First-principles data

Ba<sub>4</sub>Mo<sub>3</sub>O<sub>10</sub> [I4/mmm], (001)-oriented surface / r2SCAN+U / adsorption energy of H on an anion: 0.15 eV
Cu<sub>2</sub>SnZr [Fm-3m], (111)-oriented surface, slab: large / r2SCAN / adsorption energy of H by r2SCAN: -0.641 eV
CrMo<sub>7</sub> [R-3m], (01-12)-oriented surface / r2SCAN / adsorption energy of O by r2SCAN: -1.91 eV / adsorption energy of C by r2SCAN: 0.85 eV / adsorption energy of C less that of O by r2SCAN: 2.766 eV
In<sub>2</sub>P<sub>4</sub>Sr<sub>3</sub> [Pnnm] / the study of doping limits (r2SCAN, against HSE06's band edges) / n-type doping limit below the conduction-band bottom: -0.49 eV / p-type doping limit above the valence-band top: -0.19 eV
In2(CN2)3 [R-3c] / HISS / computed band gap by HISS: 3.91 eV / computed excess of the least direct gap over the band gap by HISS: 0.00 eV
CeGeIr [Pnma], (101)-oriented surface / r2SCAN (remark: on (101)) / barrier to splitting gaseous H2O in r2SCAN: 0.00 eV
cadmium metagermanate [C2/c] / HSE06 (on a learned potential's structures, which DFT didn't relax again where its forces were small, with any size correction from that potential's own relaxations, and in HSE06's lattice) / migration barrier for interstitial Cu along the easiest path, by HSE06: 0.718 eV
ThCr2Si2-type LaCo2Si2 [I4/mmm], double counting: fixed, kelvin: 600 / r2SCAN+DMFT at 600 K with a fixed double counting, paramagnetic / paramagnet's gap by DMFT: 0.0 eV
Ba<sub>3</sub>MgO<sub>9</sub>Sb<sub>2</sub> [P6<sub>3</sub>/mmc], (11-20)-oriented surface / r2SCAN / ionization energy: 6.07 eV
Mg3SbN [Pm-3m] / r2SCANh / net magnetic moment: 0.00 μB/atom
C<sub>3</sub>Nb<sub>4</sub>Zn [P6<sub>3</sub>/mmc] / r2SCAN / computed band gap: 0.00 eV
CF<sub>2</sub>GdKO<sub>3</sub> [Fddd] / r2SCAN / formation energy: -2.93 eV/atom
IrNiSi [Pnma] / r2SCAN / bulk modulus: 270 GPa
C<sub>3</sub>Ti<sub>4</sub> [Cmmm] / r2SCAN / density: 4.69 g/cm³ / energy above competing phases: 40 meV/atom / cohesive energy: 6.85 eV/atom / states at Fermi level: 0.43 per eV per atom
Ag<sub>2</sub>Cd<sub>2</sub>Mg [C2/m] / r2SCAN / computed band gap: 0.00 eV
Hf2Nb2C3 [C2/m] / r2SCAN / formation energy: -0.86 eV/atom
zinc-blende beryllium polonide [F-43m] / r2SCAN+rVV10 / density-of-states mass of the electrons: 0.90 mₑ / density-of-states mass of the holes: 1.20 mₑ / electrons' least distance to the next band, among the states near their edge: 0.90 eV / electron mass in the lightest direction: 0.36 mₑ / electron mass in the heaviest direction: 0.36 mₑ / distance from the electrons' edge to the other spin's: 0.00 eV
As<sub>4</sub>Na<sub>4</sub>SiSr<sub>2</sub> [Cmc2<sub>1</sub>] / HSE06 / computed band gap: 1.26 eV
Ga<sub>8</sub>O<sub>19</sub>Sr<sub>8</sub> [Cm], (130)-oriented surface / r2SCAN (remark: may be polar) / surface energy: 1.22 J/m2
ZrTaN [P4/nmm] / r2SCAN / surface energy of the lowest termination of the easiest face: 1.48 J/m² / work function of the lowest termination of the easiest face: 1.97 eV
Au<sub>3</sub>Ca<sub>3</sub>In [Pnma], (013)-oriented surface / r2SCAN / work function: 3.31 eV
BiLuO<sub>4</sub> [P2/c], (111)-oriented surface / r2SCAN / surface energy: 1.05 J/m2
AgZn2InS4 [I-4], neutral Zn vacancy, Zn-rich / r2SCAN / formation energy: 3.95 eV
CuV5O12 [C2/m] / r2SCAN+U / net magnetic moment: 0.22 μB/atom
Au<sub>2</sub>Ba<sub>4</sub>O<sub>8</sub>Sr [I4/mmm] / HSE06 / computed least direct gap: 2.79 eV / computed band gap with spin-orbit coupling: 2.83 eV
FeTiO3 [Cc] / r2SCAN+U / net magnetic moment: 0.00 μB/atom
Nb<sub>4</sub>O<sub>5</sub> [P4<sub>2</sub>/nmc] / r2SCAN / density: 7.02 g/cm³ / energy above competing phases: 14 meV/atom / cohesive energy: 6.85 eV/atom
CdLiSe<sub>3</sub>Tl [Cm] / r2SCAN+rVV10 / formation energy: -0.72 eV/atom
Al<sub>16</sub>Pd<sub>7</sub>Ti<sub>6</sub> [Fm-3m] / r2SCAN+rVV10 / formation energy: -0.67 eV/atom
WIn31Sn16S16 [P2] / HSE06 / computed band gap: 0.00 eV
CaIn<sub>4</sub>Ni [Pmma], (001)-oriented surface / r2SCAN (remark: on (001), N next to Ca, H to Ca and In) / barrier to splitting gaseous NH3 in r2SCAN: 0.31 eV / barrier to splitting adsorbed NH3 in r2SCAN: 1.23 eV / transition-state energy for splitting NH3 in r2SCAN: 0.311 eV
defect chalcopyrite zinc aluminum telluride / DD-RSH-CAM with spin-orbit coupling / computed band gap: 2.42 eV